DFT results

When the gas-phase DEA channel Co(SiCl3)(CO)3 + e⁻ → Co(CO)3 + SiCl3⁻ is calculated with ωB97M-V//ωB97X-D3(BJ) (remark: not checked against measurements; the double hybrid and the other functionals disagree), the thermochemical onset at 0 K is -0.81 eV.
We ran B2GP-PLYP-D3(BJ)//ωB97X-D3(BJ) on the gas-phase DEA channel Mo(CO)3(PF3) + e⁻ → Mo(CO)3 + PF3⁻ (remark: not checked against measurements) and found that its thermochemical onset at 0 K is 1.90 eV.
When the dissociative attachment of a free electron to MoOF4 (gas phase, products MoOF3⁻ and F) is calculated with CCSD(T)//ωB97X-D3(BJ) (remark: not checked against measurements; some of this molecule's thresholds have a large triples correction), the thermochemical onset at 0 K is 2.08 eV.
We ran B2GP-PLYP-D3(BJ)//ωB97X-D3(BJ) on the gas-phase ion-pair formation e⁻ + GaCl(OH)2 → Ga(OH)2⁺ + Cl⁻ + e⁻ (remark: not checked against measurements) and found that its thermochemical onset at 0 K is 8.49 eV.
We ran CCSD(T)//ωB97X-D3(BJ) on the gas-phase dissociative electron attachment e⁻ + MgF(NH2) → MgF + NH2⁻ (remark: not checked against measurements) and found that its thermochemical onset at 0 K is 2.85 eV.
We ran r2SCAN-D4//ωB97X-D3(BJ) on the loss of F⁻ from SnH3F on gas-phase electron attachment to leave neutral SnH3 (remark: not checked against measurements) and found that its thermochemical onset at 0 K is 1.68 eV.
We ran ωB97M-V//ωB97X-D3(BJ) on the dissociative attachment of a free electron to ReOCl (gas phase, products ReCl⁻ and O) (remark: not checked against measurements; includes a large, rough spin-orbit shift) and found that its thermochemical onset at 0 K is 4.84 eV.
When the gas-phase dissociative electron attachment e⁻ + TeMe(vinyl) → TeMe⁻ + C2H3 is calculated with PBE0-D3(BJ)//ωB97X-D3(BJ) (remark: not checked against measurements), the thermochemical onset at 0 K is 1.01 eV.
We ran PBE0-D3(BJ)//ωB97X-D3(BJ) on the gas-phase dissociative electron attachment e⁻ + CHCl2I → CHClI + Cl⁻ (remark: not checked against measurements) and found that its thermochemical onset at 0 K is -0.46 eV.
We ran PBE0-D3(BJ)//ωB97X-D3(BJ) on the gas-phase ion-pair formation e⁻ + Sn(allyl) → Sn⁺ + allyl⁻ + e⁻ (remark: not checked against measurements) and found that its thermochemical onset at 0 K is 8.80 eV.
When the gas-phase dissociative ionization e⁻ + Zr(OMe)3 → Zr(OMe)2 + OCH3⁺ (rearranged) + 2 e⁻ is calculated with PBE0-D3(BJ)//ωB97X-D3(BJ) (remark: not checked against measurements; a ground state's spin is unsure), the thermochemical onset at 0 K is 12.39 eV.
We ran CCSD(T)//ωB97X-D3(BJ) on H⁻ formation from gaseous Si(O)H by electron-induced ion-pair dissociation, leaving SiO⁺ (remark: not checked against measurements) and found that its thermochemical onset at 0 K is 11.72 eV.
We ran CCSD(T)//ωB97X-D3(BJ) on the gas-phase ion-pair formation e⁻ + GaCl2(NMe2) → GaCl2⁻ + NMe2⁺ + e⁻ (remark: not checked against measurements; a ground state's spin is unsure; the ion is taken intact, though it has a lower isomer) and found that its thermochemical onset at 0 K is 9.18 eV.
When the gas-phase dissociative electron attachment e⁻ + SiCpCl3 → SiCl3⁻ + Cp is calculated with ωB97M-V//ωB97X-D3(BJ) (remark: not checked against measurements), the thermochemical onset at 0 K is 0.22 eV.
We ran B2GP-PLYP-D3(BJ)//ωB97X-D3(BJ) on the gas-phase dissociative ionization e⁻ + GaEt2 → GaEt⁺ + C2H5 + 2 e⁻ (remark: not checked against measurements) and found that its thermochemical onset at 0 K is 8.56 eV.
We ran CCSD(T)//ωB97X-D3(BJ) on I⁻ formation from gaseous YI3 by electron-induced ion-pair dissociation, leaving YI2⁺ (remark: not checked against measurements) and found that its thermochemical onset at 0 K is 7.43 eV.
When the gas-phase dissociative ionization e⁻ + TiF(NMe2) → TiF⁺ + NMe2 + 2 e⁻ is calculated with B2GP-PLYP-D3(BJ)//ωB97X-D3(BJ) (remark: not checked against measurements), the thermochemical onset at 0 K is 10.49 eV.
When the gas-phase ion-pair formation e⁻ + RhMe3 → RhMe2⁺ + CH3⁻ + e⁻ is calculated with r2SCAN-D4//ωB97X-D3(BJ) (remark: not checked against measurements; a ground state's spin is unsure), the thermochemical onset at 0 K is 10.41 eV.
We ran B2GP-PLYP-D3(BJ)//ωB97X-D3(BJ) on the gas-phase electron–PbH2 collision process yielding the PbH⁺ fragment ion, a neutral H atom and 2 free electrons (remark: not checked against measurements) and found that its thermochemical onset at 0 K is 9.30 eV.
We ran B2GP-PLYP-D3(BJ)//ωB97X-D3(BJ) on the gas-phase dissociative ionization e⁻ + C2H5I → CH2ICH2 + H⁺ + 2 e⁻ (parent molecule: iodoethane) (remark: this method's mean absolute error is over its lab check's limit) and found that its thermochemical onset at 0 K is 17.57 eV.
We ran CCSD(T)//ωB97X-D3(BJ) on the gas-phase dissociative electron attachment e⁻ + SiMe3(NHMe) → SiMe3⁻ + NHMe (remark: not checked against measurements) and found that its thermochemical onset at 0 K is 3.46 eV.
We ran ωB97M-V//ωB97X-D3(BJ) on the gas-phase dissociative electron attachment e⁻ + SiH(NH2) → SiH⁻ + NH2 (remark: not checked against measurements) and found that its thermochemical onset at 0 K is 3.45 eV.
We ran ωB97M-V//ωB97X-D3(BJ) on the gas-phase dissociative electron attachment e⁻ + SnEt4 → SnEt3⁻ + C2H5 (remark: not checked against measurements) and found that its thermochemical onset at 0 K is 1.15 eV.
When the gas-phase ion-pair formation e⁻ + TaHF2 → TaF2⁺ + H⁻ + e⁻ is calculated with PBE0-D3(BJ)//ωB97X-D3(BJ) (remark: not checked against measurements; a ground state's spin is unsure), the thermochemical onset at 0 K is 10.58 eV.